First-principles data

With DFT (r2SCAN), we obtain for a Ga atom (with a share of the trapped electrons; neighbours O at 1.85, 1.86 and 1.88 Å; nearest metal In at 2.69 Å; 1.16 Å from the defect) at an O vacancy (charge 0; the missing O was bonded to 2 In and 1 Ga; nearest metals Ga at 1.2 Å, In at 1.8 Å, In at 2.6 Å, Ga at 3.3 Å and Zn at 3.6 Å) in InGaZnO4 in a low-density amorphous state at 5.53 g/cm³ (remark: such values missed their lab check; a learned potential made the glass) a ⁷¹Ga NMR quadrupolar coupling parameter C_Q of 9.7 MHz and a η_Q of 0.63. Calculations on a Ga atom (bonded to 4 O; 3.95 Å from the defect) at an O vacancy (charge 0; the missing O was bonded to 3 Ga; nearest metals Ga at 1.3 Å, Ga at 1.7 Å, Ga at 2.4 Å, Ga at 3.3 Å and Ga at 3.7 Å) in non-crystalline Ga2O3 with HSE06 on r2SCAN geometries (remark: such values missed their lab check; a learned potential made the glass) yield a ⁷¹Ga NMR quadrupolar coupling parameter C_Q of 9.6 MHz. Calculations on a Ga atom (bonded to 4 O; 3.80 Å from the defect) at an O vacancy holding one H (charge +1; as H on metal; the missing O was bonded to 3 Ga; nearest metals Ga at 1.9 Å, Ga at 2.1 Å, Ga at 2.3 Å, In at 3.0 Å and Ga at 3.4 Å) in indium gallium oxide (amorphous, 1 In per 5 Ga) with LAK on r2SCAN geometries (remark: such values missed their lab check; a learned potential made the glass) yield a ⁷¹Ga NMR quadrupolar coupling parameter C_Q of -21.9 MHz. Calculations on a Ga atom (bonded to 5 O at 1.84 to 2.14 Å) in amorphous oxide with a metal composition of In:Ga:Zn = 4:2:3 (defect-free, melt-quenched sample 1) with r2SCAN with semicore states (remark: such values missed their lab check; a learned potential made the glass; the sign means little, as η is near 1) yield a ⁷¹Ga NMR quadrupolar coupling parameter C_Q of 17.0 MHz. Calculations on a Ga atom (bonded to 5 O; to 4 O without the defect; 3.28 Å from the defect) at an O vacancy holding one H (charge +1; as H on metal; the missing O was bonded to 3 Ga; nearest metals Ga at 1.7 Å, Ga at 2.7 Å, Zn at 3.2 Å, Ga at 3.3 Å and Zn at 3.5 Å) in amorphous oxide with a metal composition of In:Ga:Zn = 1:2:1 with DFT (r2SCAN) (remark: such values missed their lab check; a learned potential made the glass) yield a ⁷¹Ga NMR quadrupolar coupling parameter C_Q of 22.1 MHz and a η_Q of 0.22. Calculations on a Ga atom (bonded to 4 O; 3.89 Å from the defect) at an O vacancy holding one H (charge +1; as H on metal; the missing O was bonded to 4 In; nearest metals In at 2.0 Å, In at 2.3 Å, In at 2.5 Å, In at 2.7 Å and In at 3.6 Å) in amorphous In-Ga-Zn oxide (In:Ga:Zn = 2:1:1) with LAK on r2SCAN geometries (remark: such values missed their lab check; a learned potential made the glass) yield a ⁷¹Ga NMR quadrupolar coupling parameter C_Q of 21.0 MHz. With DFT (r2SCAN), we obtain for a Ga atom (bonded to 5 O; 3.95 Å from the defect) at an O vacancy holding one H (charge +1; as H on metal; the missing O was bonded to 3 In and 1 Ga; nearest metals In at 2.1 Å, Ga at 2.2 Å, In at 2.3 Å, In at 2.7 Å and Zn at 3.0 Å) in amorphous In-Ga-Zn oxide (In:Ga:Zn = 4:1:1) (remark: such values missed their lab check; a learned potential made the glass) a ⁷¹Ga NMR quadrupolar coupling parameter C_Q of 10.1 MHz and a η_Q of 0.50. With HSE06 on r2SCAN geometries, we obtain for a Ga atom (neighbours O at 1.83, 1.86, 1.87 and 1.89 Å; nearest metal Ga at 3.09 Å; 2.32 Å from the defect) at interstitial H (charge +1; as a hydroxyl; nearest metals Ga at 2.3 Å, Zn at 2.4 Å, Ga at 3.3 Å, Zn at 3.3 Å and Zn at 3.4 Å) in amorphous In-Ga-Zn oxide (In:Ga:Zn = 1:3:2) (remark: such values missed their lab check; a learned potential made the glass; the sign means little, as η is near 1) a ⁷¹Ga NMR quadrupolar coupling parameter C_Q of -14.6 MHz and a η_Q of 0.92. With DFT (r2SCAN), we obtain for a Ga atom (bonded to 4 O; 3.23 Å from the defect) at an O vacancy holding one H (charge -1; as H on metal; the missing O was bonded to 2 Ga and 1 Zn; nearest metals Ga at 1.2 Å, Ga at 1.8 Å, Zn at 2.5 Å, Ga at 3.3 Å and Ga at 3.3 Å) in amorphous Ga-Zn oxide (Ga:Zn = 5:1) (remark: such values missed their lab check; a learned potential made the glass; metals trap two of the electrons, and in HSE06 such forms are almost never as stable as charge +1; the sign means little, as η is near 1) a ⁷¹Ga NMR quadrupolar coupling parameter C_Q of 11.5 MHz and a η_Q of 0.91.